Calculated properties

[r2SCAN meta-GGA] monoclinic AuRbCsF6 in Cm, no. 8, +2% equibiaxial strain in (010) (remark: doubtful: the average over energy may be far from the value at the Fermi level itself, and can even change the other way): density of electronic states g(E) within roughly 0.2 eV on either side of the Fermi level = 0.601 states/eV per atom
[HSE06 hybrid DFT] trigonal W7Ta2 in P-3m1, no. 164: density of electronic states g(E) within roughly 0.2 eV on either side of the Fermi level = 0.281 states/eV per atom
[r2SCAN meta-GGA] Sr2PdZn in R3m: density of electronic states g(E) within roughly 0.2 eV on either side of the Fermi level = 0.574 states/eV per atom, free-carrier plasma energy averaged over all directions = 4.066 eV, ω_p (basal plane) = 4.136 eV, free-carrier plasma energy in the c direction = 3.921 eV, ρ × λ (directional average) = 19.25 10⁻¹⁶ Ω m², ab-plane ρ × λ = 18.66 10⁻¹⁶ Ω m²
[r2SCAN meta-GGA] Pb4GeSn3 in Cmm2, +1.2% uniaxial strain along [001]: density of electronic states g(E) within roughly 0.2 eV on either side of the Fermi level = 0.172 states/eV per atom, ΔE vs. the undeformed cell = 0.570 meV atom⁻¹, uniaxial stress (tension positive) = 0.365 GPa
[DFT-LDA] monoclinic SnTiS2Se2 in Pm, no. 6, P = 6 GPa: density of electronic states g(E) within roughly 0.2 eV on either side of the Fermi level = 0.269 states/eV per atom
[GGA-PBEsol] tetragonal AlZnSr4 in P4/mmm, no. 123, cell parameters taken from Ca4ZnAl (remark: doubtful): density of electronic states g(E) within roughly 0.2 eV on either side of the Fermi level = 0.546 states/eV per atom
[r2SCAN+rVV10] cubic FeV3 in Pm-3n, no. 223, -2.25% biaxial (001) strain at constant perpendicular cell length: density of electronic states g(E) within roughly 0.2 eV on either side of the Fermi level = 0.717 states/eV per atom, ΔE vs. the undeformed cell = 23.42 meV atom⁻¹, mean in-plane stress (negative in compression) = -14.54 GPa
[HSE03+SOC] orthorhombic CuRhZr4 in Cmmm, no. 65, cell parameters taken from Ti4RhCu: density of electronic states g(E) within roughly 0.2 eV on either side of the Fermi level = 0.342 states/eV per atom
[r2SCAN meta-GGA] orthorhombic AgV3 in Cmmm, no. 65: density of electronic states g(E) within roughly 0.2 eV on either side of the Fermi level = 1.031 states/eV per atom, average Fermi velocity = 2.902 10⁵ m/s, free-carrier plasma energy averaged over all directions = 4.922 eV, ρ × λ (directional average) = 7.876 10⁻¹⁶ Ω m²
[optB88-vdW] rhombohedral GaAu2Sb in R-3m, no. 166: density of electronic states g(E) within roughly 0.2 eV on either side of the Fermi level = 0.445 states/eV per atom, average Fermi velocity = 10.91 10⁵ m/s
[r2SCAN+D3(BJ)] tetragonal Mg2PbGeBi4 in I-4, no. 82: density of electronic states g(E) within roughly 0.2 eV on either side of the Fermi level = 0.049 states/eV per atom
[r2SCAN meta-GGA] cubic Ga2CuPd in Fm-3m, no. 225: density of electronic states g(E) within roughly 0.2 eV on either side of the Fermi level = 0.202 states/eV per atom, average Fermi velocity = 12.34 10⁵ m/s
[r2SCAN+SOC] rhombohedral Cu3Mg2Ge in R-3m, no. 166: density of electronic states g(E) within roughly 0.2 eV on either side of the Fermi level = 0.249 states/eV per atom
[HSE06 hybrid DFT] trigonal WNbSe2Te2 in P3m1, no. 156: density of electronic states g(E) within roughly 0.2 eV on either side of the Fermi level = 0.420 states/eV per atom
[rVV10] 1T-titanium ditelluride in P-3m1, no. 164, shear strain of +1.5% between the [1-100] and [0001] directions: density of electronic states g(E) within roughly 0.2 eV on either side of the Fermi level = 0.521 states/eV per atom, average Fermi velocity = 3.702 10⁵ m/s, ΔE vs. the undeformed cell = 0.299 meV atom⁻¹, stress in shear = 0.224 GPa
[AM05] orthorhombic CuIr2Mg3 in Cmmm, no. 65: density of electronic states g(E) within roughly 0.2 eV on either side of the Fermi level = 0.238 states/eV per atom
[HSE06 hybrid DFT] tetragonal CuAgPt in I4mm, no. 107, cell parameters taken from AuAgCu: density of electronic states g(E) within roughly 0.2 eV on either side of the Fermi level = 0.294 states/eV per atom, average Fermi velocity = 10.68 10⁵ m/s
[LDA (VWN)] orthorhombic GaSrBaGe in Amm2, no. 38: density of electronic states g(E) within roughly 0.2 eV on either side of the Fermi level = 0.605 states/eV per atom, average Fermi velocity = 2.511 10⁵ m/s
[SOGGA] cubic GaPdNb6 in Pm-3, no. 200: density of electronic states g(E) within roughly 0.2 eV on either side of the Fermi level = 1.482 states/eV per atom
[HSEsol] Mo3Rh2Ni in P-6m2: density of electronic states g(E) within roughly 0.2 eV on either side of the Fermi level = 0.691 states/eV per atom, G_H = 62.14 GPa, Young's modulus (Voigt–Reuss–Hill average) = 174.3 GPa, elastic stiffness constant C11 = 369.1 GPa, elastic stiffness constant C12 = 335.6 GPa, elastic stiffness constant C13 = 184.8 GPa
[r2SCAN meta-GGA] TiCuB in Cmcm, -2.25% biaxial strain in the (001) plane: density of electronic states g(E) within roughly 0.2 eV on either side of the Fermi level = 0.321 states/eV per atom, ΔE vs. the undeformed cell = 13.94 meV atom⁻¹, mean in-plane stress (negative in compression) = -9.472 GPa
[MS2] trigonal AgRh2Ru in P3m1, no. 156, cell parameters taken from RuCo2Ag: density of electronic states g(E) within roughly 0.2 eV on either side of the Fermi level = 1.194 states/eV per atom, average Fermi velocity = 3.378 10⁵ m/s
[r2SCAN+SOC] Y3Au2In in P4/mmm, +2% biaxial strain in the (100) plane, other dimensions held: density of electronic states g(E) within roughly 0.2 eV on either side of the Fermi level = 0.569 states/eV per atom, ΔE vs. the undeformed cell = 10.36 meV atom⁻¹, mean in-plane stress (negative in compression) = 3.277 GPa
[HLE17] orthorhombic cobalt monoboride in Pnma, no. 62, +1.6% equibiaxial strain in (001): density of electronic states g(E) within roughly 0.2 eV on either side of the Fermi level = 0.237 states/eV per atom
[WC] trigonal CdNaRbF6 in P312, no. 149 (remark: doubtful: a missing or small moment may come from starting with too little spin, or none): density of electronic states g(E) within roughly 0.2 eV on either side of the Fermi level = 1.220 states/eV per atom
[r2SCAN meta-GGA] tetragonal NiPtMo2 in P4/mmm, no. 123 (remark: doubtful): density of electronic states g(E) within roughly 0.2 eV on either side of the Fermi level = 0.860 states/eV per atom, average Fermi velocity = 3.100 10⁵ m/s
[WC] cubic Co4AgNb in F-43m, no. 216: density of electronic states g(E) within roughly 0.2 eV on either side of the Fermi level = 1.408 states/eV per atom, spin polarization near the Fermi level = -56.93 %, maximum local spin moment = 0.821 μ_B
[optB88-vdW] InAg3 in Pmmm: density of electronic states g(E) within roughly 0.2 eV on either side of the Fermi level = 0.304 states/eV per atom, average Fermi velocity = 11.18 10⁵ m/s
[mBEEF] orthorhombic Cu2Ag2CaSrSi4 in C222, no. 21: density of electronic states g(E) within roughly 0.2 eV on either side of the Fermi level = 0.286 states/eV per atom
[PBEsol+SOC] trigonal FeCr2 in P-3m1, no. 164, P = 2.5 GPa: density of electronic states g(E) within roughly 0.2 eV on either side of the Fermi level = 1.397 states/eV per atom, maximum local spin moment = 1.815 μ_B, maximum absolute local orbital moment = 0.039 μ_B
[r2SCAN+rVV10] PtAlF6 in C2/m (remark: doubtful: the average over energy may be far from the value at the Fermi level itself, and can even change the other way): density of electronic states g(E) within roughly 0.2 eV on either side of the Fermi level = 0.682 states/eV per atom
[r2SCAN+SOC] tetragonal AgCu2W in P4/mmm, no. 123: density of electronic states g(E) within roughly 0.2 eV on either side of the Fermi level = 0.507 states/eV per atom, average Fermi velocity = 4.833 10⁵ m/s